Compound & Space group & System & Theory & Result \\
\hline
BaMoO₃F₂(1-10) surface & P-1 & - & DFT-r2SCAN & ionization potential 7.6 eV \\
calcium yttrium iron silicide (CaYFe₄Si₄) & P4/mmm & - & DFT-PBEsol & bulk modulus 133 GPa \\
Sc₂TiAl intermetallic & P6₃/mcm & - & DFT-r2SCAN & energy of formation -0.2 eV per atom \\
sodium cadmium phosphide (NaCdP) & P6₃/mmc & (0001) facet & DFT-r2SCAN & ionization potential 2.7 eV \\